r²SCAN gives the (11-20) surface of Pd2NiAu (R-3m) (9.6 Å film) (remark: doubtful) a degree of spin polarisation around EF of -50.66 %.

HSE gives the neutral point defect Li(i) in Ga8N3P3Sb2 (Pm) (cell size N_atoms = 32) a theoretical gap between the highest occupied and lowest unoccupied levels of 0.000 eV.

HSE predicts that the CsPbCl2Br(101) surface (P4/mbm) (film thickness 9.4 Å) has a mean nearest-neighbour distance of 2.875 Å, a slab thickness between the outermost nuclei of 8.482 Å and a shortest interatomic contact of 2.625 Å.

HISS gives the Fe5Ir(100) surface (Cmmm) (film thickness 4.0 Å) a DOS near EF (about ±0.2 eV) of 0.295 states/eV per atom, a degree of spin polarisation around EF of -0.05 % and a largest atomic spin magnetic moment of 3.285 μ_B.

SevenNet-0 (machine-learned potential) predicts that the (110) surface of VPd2Cu (P4/mmm) (9.6 Å film) has a surface formation energy of 1.50 J/m2.

HSE predicts that the neutral point defect F(i) in GaAl6P6As (R3m) (cell size N_atoms = 42) has a theoretical widest DOS gap near the Fermi level EF of 2.059 eV and a theoretical gap between the highest occupied and lowest unoccupied levels of 0.000 eV.

r²SCAN gives the (100) surface of V5Ru2 (C2/m) (4.6 Å film) a mean nearest-neighbour distance of 2.465 Å, a slab thickness between the outermost nuclei of 3.709 Å and a shortest interatomic contact of 2.449 Å.

r²SCAN gives the neutral point defect V(Ba) (site 1 of 2) in Ba3CaSn2O9 (P-3m1) (cell size N_atoms = 30) a mean outward relaxation of the nearest neighbours around the defect of 0.068 Å and a maximum host-atom displacement Δr_max of 0.137 Å.

TASK gives Ba2SiTeS3 (Cc) an effective mass of electrons of 0.80 m_0.

HISS gives the (11-20) surface of KTaO3 (R-3) (5.4 Å film) an ionization energy of 7.66 eV.

LDA predicts that the neutral point defect Sb(Ga) (site 2 of 2) in In2Ga3As4Sb (I-4m2) (30-atom supercell, referenced to the pure elements) (remark: doubtful: it includes the strain energy of another functional's geometry) has a formation energy E_f of 2.03 eV.

LDA predicts that MgCdSeTe (Cc) (remark: doubtful: it includes the strain energy of another functional's geometry) has a formation enthalpy of -0.71 eV atom⁻¹.

r²SCAN+SOC gives the HfTi3Cu2(110) surface (P4mm) (film thickness 8.4 Å) (remark: doubtful: it includes the strain energy of another functional's geometry) a surface formation energy of 2.12 J/m2.

HSE gives the MnCo2Ga3(110) surface (P4/mmm) (film thickness 7.8 Å) a total magnetic moment per atom of 1.12 μB per atom.

AM05 gives La3SnSb2 (Immm) a DOS near EF (about ±0.2 eV) of 0.523 states/eV per atom.

r²SCAN+D3(BJ)-ATM gives PtCu2Al (C2/m) an atomic volume of 13.0 Å^3/atom.

r²SCAN predicts that the neutral point defect V(Hg) (site 1 of 3) in Hg3Zn2Se5 (Cm) (30-atom supercell, referenced to the pure elements) (remark: doubtful) has a formation energy E_f of 1.88 eV.

r²SCAN+SOC predicts that the point defect Sb(Ge) in Ni5SnGe (P4/mmm) (1 out of 4) (remark: doubtful: the average over energy may be far from the value at the Fermi level itself, and can even change the other way) has a DOS near EF (about ±0.4 eV) of 0.411 states/eV per atom.

r²SCAN gives the neutral point defect V(Rh) (site 3 of 3) in Sr3Rh8B6 (Fmmm) (cell size N_atoms = 34) a DOS near EF (about ±0.4 eV) of 0.259 states/eV per atom.

HISS gives the V2FePt3(010) surface (Cmmm) (film thickness 5.7 Å) (remark: not the ground state) a theoretical E_gap of 0.00 eV.

PET-OMAD-S (machine-learned potential) gives the (100) surface of TiNb7 (I4/mmm) (11.5 Å film) a surface formation energy of 2.03 J/m2.

GGA-PBEsol predicts that Ba8Sb3AsH4 (I4mm) has an orientationally averaged effective hole mass (harmonic average) of 0.284 m_0 and a mixing enthalpy with respect to P4/nmm Ba2SbH and P4/nmm Ba2AsH of 5.286 meV per atom.

GGA-PBEsol predicts that the post-perovskite CaIrO3(110) surface (film thickness 9.0 Å) has a mean nearest-neighbour distance of 1.995 Å, a slab thickness between the outermost nuclei of 8.331 Å and a shortest interatomic contact of 1.837 Å.

GGA-PBEsol gives NiAl5 (P-3m1) an atomic volume of 14.8 Å^3/atom.

HSE gives the neutral point defect V(Pd) in LaPdGa5 (P4/mmm) (28-atom supercell, referenced to the pure elements) (remark: doubtful: it includes the strain energy of another functional's geometry) a formation energy E_f of 2.92 eV.

GGA-PBEsol gives a neutral C interstitial in YTa2N4 (Cmcm) (42-atom cell) a DOS near EF (about ±0.4 eV) of 0.037 states/eV per atom.

HISS gives the Tl2ZnF4(100) surface (I4/mmm) (film thickness 4.1 Å) an electron affinity (EA) of 1.85 eV.

r²SCAN gives the neutral point defect V(Pd) in Y2PdGa (Fm-3m) (32-atom supercell, referenced to the pure elements) a formation energy E_f of 1.86 eV.

revTPSS predicts that the point defect Y(Ba) in Ba2GeO4 (I4/mmm) (1 out of 10) has a theoretical widest DOS gap near the Fermi level EF of 2.319 eV and a theoretical gap between the highest occupied and lowest unoccupied levels of 0.000 eV.

HSE predicts that Ni3In (Pm-3m) (remark: doubtful: the average over energy may be far from the value at the Fermi level itself, and can even change the other way) has a degree of spin polarisation around EF of -14.07 %.

HSE predicts that MgIn2CuAl3Ge2 (Amm2) has a formation enthalpy of 0.00 eV atom⁻¹.

r²SCAN+D3(BJ)+SOC gives PtSbSe (P3m1) a DOS near EF (about ±0.4 eV) of 0.414 states/eV per atom.